Computed values

[r²SCAN+D3(BJ)+SOC] YSc2N (R-3m): average DOS within approximately ±0.2 eV of the Fermi level = 1.151 states/eV per atom, mean Fermi speed = 1.922 10⁵ m/s
[PET-MAD-S 1.6 (machine-learned potential)] Ge1 V1 Zr1 (001) (I4/mmm), d_slab = 21.6 Å: surface energy γ = 1.72 J m⁻²
[r2SCAN] Co3 Ni4 Pd1 (R3m), point defect Cu_Ni (site 2 of 4), 25% Cu substitution: average DOS within approximately ±0.4 eV of the Fermi level = 0.960 states/eV per atom, spin polarization near the Fermi level = -69.14 %, cell spin magnetic moment = 7.984 Bohr magnetons, highest spin magnetic moment among all atomic sites = 2.060 Bohr magnetons
[HSE06] Cd1 In2 O4 (I41/amd), point defect Co_Cd, substitution level 1/4: calculated E_LUMO − E_HOMO = 1.879 eV, cell spin magnetic moment = 3 Bohr magnetons, highest spin magnetic moment among all atomic sites = 2.675 Bohr magnetons
[HSE06] B1 Co2 Ni1 (C2), point defect Fe_Ni, substitution level 1/8: average DOS within approximately ±0.4 eV of the Fermi level = 0.225 states/eV per atom, spin polarization near the Fermi level = -8.54 %, cell spin magnetic moment = 33.66 Bohr magnetons, highest spin magnetic moment among all atomic sites = 3.113 Bohr magnetons
[BEEF-vdW] F3 Li1 Ni1 (R-3), point defect V_Ni (q = 0) (site 2 of 2), 40-atom host supercell: cell spin magnetic moment = 0.001 Bohr magnetons, highest spin magnetic moment among all atomic sites = 1.658 Bohr magnetons
[r²SCAN+D3(BJ)] InGa2TeSe2 (P3m1), neutral Ga vacancy (next to 1 In and 3 Se), 48-atom cell (remark: doubtful): cell spin magnetic moment = 0.931 Bohr magnetons
[PBEsol] MgNi4As2 (P42/mnm): lowest zone-center optical phonon frequency (negative if imaginary) = 87.47 cm^-1
[HSE06] Nb8Ru (I4/mmm) (remark: doubtful: it includes the strain energy of another functional's geometry): heat of formation = -0.16 eV/atom
[HSE06] Sr2CaAl9 (R-3m), neutral Al vacancy (site 1 of 3), 48-atom cell, from the pure elements (remark: doubtful: it includes the strain energy of another functional's geometry): formation energy E_f = 1.10 eV
[r²SCAN+rVV10] Ni1 O4 V1 (Imma), point defect Ta_V, substitution level 1/6: cell spin magnetic moment = 6 Bohr magnetons, highest spin magnetic moment among all atomic sites = 0.882 Bohr magnetons
[HSE06] TiNbCN (I41md), Ta substituting for Nb, 1 in 8: average DOS within approximately ±0.4 eV of the Fermi level = 0.252 states/eV per atom
[HISS+SOC] PtPdCu2 (Fm-3m), (110) surface, 10.5 Å film: average DOS within approximately ±0.2 eV of the Fermi level = 0.528 states/eV per atom
[LDA] Sc3TiIr4 (P4/mmm), neutral Ir vacancy (next to 6 Ir, 4 Sc and 4 Ti), 32-atom cell, from the pure elements (remark: doubtful: it includes the strain energy of another functional's geometry): formation energy E_f = 2.66 eV
[LDA] Al1 Ir5 (Cmmm), point defect Ag_Ir (site 1 of 3), substitution level 1/30: average DOS within approximately ±0.4 eV of the Fermi level = 0.889 states/eV per atom
[r2SCAN] Al1 Cu5 Pt4 (P-1): heat of formation = -0.38 eV/atom
[PBEsol] Al1 B1 Ga1 N3 (Cmc21), point defect V_N (q = 0) (site 1 of 3), 24-atom host supercell, chemical potentials taken from the elemental phases: formation energy E_f = 4.59 eV
[MS2] Fe4PtPd2Ni3 (P4mm), Cr substituting for Fe (site 4 of 4), 25% Cr: average DOS within approximately ±0.4 eV of the Fermi level = 0.810 states/eV per atom, spin polarization near the Fermi level = -30.40 %, cell spin magnetic moment = 13.18 Bohr magnetons, highest spin magnetic moment among all atomic sites = 3.011 Bohr magnetons
[r2SCAN] Mo1 N4 Nb2 Zr1 (11-20) (P3m1), d_slab = 7.5 Å: vacuum work function = 3.85 eV
[r2SCAN] Ag3 Cu2 In1 Sn2 (Pm): a-axis lattice constant = 5.817 Å, b = 4.407 Å, lattice constant c = 5.860 Å
[r²SCAN+SOC] CaLaAgSi3 (Fmmm), As substituting for Si (site 1 of 2), 1 in 12 (remark: doubtful: it includes the strain energy of another functional's geometry): substitutional energy = -0.19 eV
[vdW-DF3-opt1] Ag1 Ga1 S2 (100) (Pmn21), d_slab = 7.8 Å (remark: doubtful: it includes the strain energy of another functional's geometry): surface energy γ = 0.37 J m⁻²
[r²SCAN+rVV10] Ba1 O6 Rh1 Sb1 (P312) (remark: doubtful: it includes the strain energy of another functional's geometry): heat of formation = -1.76 eV/atom
[PBEsol] Au4 W1 (I4/m): average DOS within approximately ±0.4 eV of the Fermi level = 0.885 states/eV per atom